DFT results

## K₂NaCl₃ [P3̄m1], Pb-for-Na substitution (Pb_Na), 1 in 4
DFT-PBE results
substitution energy: 3.29 eV

## Ta₂Si [I4/mcm], Ni-for-Si substitution (Ni_Si), 1 in 8
DFT-PBEsol results
substitution energy: 0.40 eV

## melonite (NiTe₂), Pt-for-Ni substitution (Pt_Ni), 1 in 9
BLYP results
remark: doubtful: it includes the strain energy of another functional's geometry
substitution energy: -0.41 eV

## YSc₂N₃ [I4/mmm], C-for-N substitution (C_N) (next to 5 Sc and 1 Y), 1 in 15
DFT-r2SCAN results
substitution energy: 4.03 eV

## bütschliite K₂CaC₂O₆, Ba-for-K substitution (Ba_K), 1 in 8
DFT-r2SCAN results
remark: doubtful
substitution energy: 1.02 eV

## ordered HgS₀.₅Te₀.₅ [R3m], P-for-S substitution (P_S), 1 in 7
MACE-MPA-0 (machine-learned potential) results
substitution energy: 0.63 eV

## ordered In₀.₅Ga₀.₅N [Cm], Si-for-Ga substitution (Si_Ga) (site 2 of 3), 1 in 9
DFT-r2SCAN results
substitution energy: -0.43 eV

## HgZnSSe [Pmm2], Cl-for-Se substitution (Cl_Se), 1 in 8
DFT-PBEsol results
remark: doubtful
substitution energy: 0.11 eV

## GeSi₂N₄ [Pm], Al-for-Si substitution (Al_Si) (site 4 of 4), 1 in 8
DFT-PBE results
substitution energy: 1.11 eV

## Co₃Ni₂Si₁₀ [C2/m], Fe-for-Co substitution (Fe_Co) (site 2 of 2), 1 in 6
DFT (LDA) results
remark: doubtful: it includes the strain energy of another functional's geometry
substitution energy: 0.50 eV

## TaPtSe₄ [P3̄m1], I-for-Se substitution (I_Se) (next to 3 Pt), 1 in 16
rev-vdW-DF2 results
substitution energy: 0.65 eV

## ordered AlSe₀.₇₅S₀.₂₅ [P3m1], Pb-for-Al substitution (Pb_Al) (site 2 of 4), under +3% of biaxial strain in the (0001) plane, 1 in 16
MACE-MPA-0+D3(BJ) (machine-learned potential) results
substitution energy: 1.04 eV

## Cs₃Rb₃Cl₃IBr₂ [Cmm2], Se-for-Br substitution (Se_Br), 1 in 6
PET-OMat-S (machine-learned potential) results
substitution energy: 2.57 eV

## LiH [R3̄m], Zn-for-Li substitution (Zn_Li), under -2.4% of biaxial strain in the (111) plane, 1 in 16
DFT-r2SCAN results
remark: doubtful: it includes the strain energy of another functional's geometry
substitution energy: 3.11 eV

## CuZnSe2 [R3m], Ga substituting for Cu, 1 in 7
SCAN results
remark: doubtful: it includes the strain energy of another functional's geometry
substitution energy: -1.72 eV

## ordered Ge₀.₃₁₂₅Si₀.₆₈₇₅ [Pm], Ga-for-Ge substitution (Ga_Ge) (site 3 of 5), 1 in 10
SevenNet-l3i5 (machine-learned potential) results
substitution energy: 0.13 eV

## TaFe₂ [Fd3̄m], Nb-for-Ta substitution (Nb_Ta), 1 in 8
DFT-PBE results
remark: doubtful: it includes the strain energy of another functional's geometry
substitution energy: 0.21 eV

## beta-BiI [C2/m], Te substituting for I (site 2 of 2), 1 in 12
DFT (LDA) results
remark: doubtful: it includes the strain energy of another functional's geometry
substitution energy: 1.21 eV

## 1T-TiSe₂, In-for-Ti substitution (In_Ti), 1 in 9
PBE+D3(BJ) results
substitution energy: 3.15 eV

## hcp Mg [P63/mmc], Ag substituting for Mg, 1 in 36
DFT (LDA) results
remark: doubtful: it includes the strain energy of another functional's geometry
substitution energy: -0.25 eV

## low-temperature orthorhombic La₂CuO₄, Ag-for-Cu substitution (Ag_Cu), 1 in 4
DFT-PBE results
substitution energy: 1.49 eV

## Ga₄AlB₃N₈ [Pmm2], Ge-for-Ga substitution (Ge_Ga) (site 2 of 3), 1 in 8
DFT-PBE results
substitution energy: 2.63 eV

## SnGe2O6 [C2/c], Ga substituting for Sn, 1 in 4
r2SCAN+rVV10 results
remark: doubtful: it includes the strain energy of another functional's geometry
substitution energy: 1.96 eV

## ordered AlP₀.₅As₀.₅ [R3m], Pb-for-Al substitution (Pb_Al) (next to 3 As and 1 P), under +0.5% of biaxial strain in the (0001) plane ({111} on the underlying cubic axes), 1 in 14
PET-OMat-S+D3(BJ) (machine-learned potential) results
substitution energy: 1.92 eV

## Ta₂NbN₃ [P6̄2c], Zr-for-Ta substitution (Zr_Ta) (6-fold site), 1 in 12
PET-OMat-S (machine-learned potential) results
substitution energy: -1.04 eV

## 3C-SiC, Sn-for-Si substitution (Sn_Si), 1 in 27
DFT (LDA) results
substitution energy: 2.98 eV

## double perovskite Ba2MgWO6 [Fm-3m], Ta substituting for W, 1 in 4
DFT-PBEsol results
remark: doubtful: it includes the strain energy of another functional's geometry
substitution energy: 0.04 eV

## ordered In₁.₅Al₀.₅O₃ [R3], Sn-for-In substitution (Sn_In) (site 1 of 3), 1 in 12
PW91 results
remark: doubtful: it includes the strain energy of another functional's geometry
substitution energy: 0.90 eV

## Sc2AlN3 [Immm], Pb substituting for Sc, 1 in 10
DFT-r2SCAN results
remark: doubtful: it includes the strain energy of another functional's geometry
substitution energy: 8.12 eV

## HfSiO4 [F-43m], Ga substituting for Si, 1 in 4
SevenNet-0 (machine-learned potential) results
substitution energy: 4.88 eV

## Na₃Sb [Cmcm], Sn-for-Sb substitution (Sn_Sb), under -1.2% of biaxial strain in the (11-20) plane, 1 in 8
DFT (LDA) results
remark: doubtful: it includes the strain energy of another functional's geometry
substitution energy: 1.56 eV

## Zr2SSe2Te [P3m1], Bi substituting for Te (site 2 of 2), 1 in 8
PBE+D3(BJ) results
substitution energy: 0.94 eV